We ran HISS + one-dimensional multiphonon theory with HSE06 coupling on Re incorporated on the Ga sublattice (ReGa) in InGaZnO4 (P2/m, no. 10) (cation-ordered structure, total magnetic moment 1 μB for q = +3 and 2 μB for q = +2) (remark: from an extrapolated curve; other routes probably dominate; the repulsion is overstated; such values missed their lab check badly, and real capture can be far faster) and found that its direct multiphonon capture cross-section at 300 K (hole capture at charge +2) is 8e-23 cm².